First-principles data

vdW-DF-C09 run on RuCoNiSi6 [P3m1, No. 156], -0.75% uniaxial strain along [0001] finished: theoretical band gap = 0.00 eV